## Zr₂TaRuO₈ (space group Imm2, orthorhombic)
SCAN results
remark: doubtful: it includes the strain energy of another functional's geometry
ΔE_mix vs. I41md ZrRuO₄ and I41md ZrTaO₄: -149.0 meV/atom